According to a mean-field microkinetic model on r2SCAN+rVV10//rev-vdW-DF2 (worse than guessing on published processes), thermal ALD cycle RuCl4/purge/HI/purge/H2/purge for Ru growth on Ru(0001) (doses: 10 Pa for 2 s then 100 Pa for 10 s then 100 Pa for 10 s, with 5 s purges) (remark: this model missed its lab check; the precursor may be bound too weakly, as this method favours another spin; self-limited growth) has a net per-cycle Ru growth at 100 °C of 1.5 atoms/nm², a net per-cycle Ru growth at 200 °C of 1.5 atoms/nm² and a net per-cycle Ru growth at 300 °C of 2.8 atoms/nm².